Compound	Space group	Case	Functional	Remark	Result
MgCdHgS3	P3m1, no. 156	substitutional aluminum on the mercury site (site 2 of 2), 1 in 6	r2SCAN+D3(BJ)	doubtful: the moment doesn't fit the electron count, so bands are partly filled on this k-mesh	calculated widest gap in the density of states around EF 0.845 eV; calculated energy gap between occupied and unoccupied states 0.000 eV
YAuBi2(100) slab	P4/nmm, no. 129	9.2 Å film	optB86b-vdW	-	vacuum work function 4.05 eV
VAgAl2	P4/mmm	-	WC	-	N(E) within ~0.2 eV of EF 0.416 states/eV per atom; average vF 4.134 10⁵ m/s
Ti5Ta3N4	P4mm, no. 99	-	r2SCAN meta-GGA	-	length of lattice vector a 3.061 angstrom; lattice parameter c 16.12 angstrom
PtCu2Al(100) slab	I-4m2, no. 119	3.7 Å film	HISS	-	calculated bandgap 0.00 eV
TaVO5	Pnma, no. 62	substitutional indium on the vanadium site, 1 in 4	mBEEF	-	net magnetic moment of the simulation cell (spin only) 2 μB; highest spin magnetic moment among all atomic sites 0.613 μB
RhPt4(0001) slab	R-3m, no. 166	11.2 Å film	r2SCAN+SOC	doubtful: it includes the strain energy of another functional's geometry	surface energy γ 1.55 J/m²
Zr2S3(11-20) slab	R-3, no. 148	6.1 Å film	MACE-MPA-0 (machine-learned potential)	-	surface energy γ 0.58 J/m²
CrAu6In	P4/mmm	neutral Cr-on-In antisite, 32-atom cell	r2SCAN meta-GGA	not the ground state	average outward movement of the atoms coordinating the defect site -0.040 angstrom; maximum atomic displacement in the host lattice 0.047 angstrom
InMnF3	Ama2, no. 40	-	HSE06 hybrid DFT	not the ground state; doubtful: it includes the strain energy of another functional's geometry	formation energy per atom -2.33 eV/atom
WTi2VC4	P-1, no. 2	substitutional molybdenum on the tungsten site, 1 in 4	DFT (PBEsol)	-	substitutional energy 0.04 eV
rhombohedral Bi2Se3	R-3m	I substituting for Se (3-fold site), 1 in 21	rVV10	doubtful	substitutional energy -0.17 eV
TaW	P4/nmm, no. 129	substitutional niobium on the tantalum site, 1 in 16	DFT (PBEsol)	-	N(E) within ~0.4 eV of EF 0.694 states/eV per atom
IrIn2	I4/mcm, no. 140	-	DFT (PBEsol)	-	cell volume per atom 19.6 A^3/atom
HfAuN	-	(010) film, about 10 Å thick (on the ordered crystal's own axes), with Hg for the outermost Au	optB88-vdW	-	vacuum work function 4.10 eV
CrPO4F	C2/c, no. 15	substitutional chlorine on the oxygen site (site 1 of 2), 1 in 16	HSE06 hybrid DFT	-	calculated widest gap in the density of states around EF 1.905 eV; calculated energy gap between occupied and unoccupied states 0.000 eV; net magnetic moment of the simulation cell (spin only) 9 μB; highest spin magnetic moment among all atomic sites 2.438 μB